Calculated properties

* wurtzite AlN, Pt-for-Al substitution (Pt$_\text{Al}$), charge +2, spin 1/2, about Cs symmetry, nucleus: N with 3 Al at 1.94 to 1.95 Å and 1 Pt at 1.97 Å, 1.97 Å from the atom with the most spin: HSE06 hybrid DFT N$_p$↑ − N$_p$↓ in the atom's PAW sphere 0.047 electrons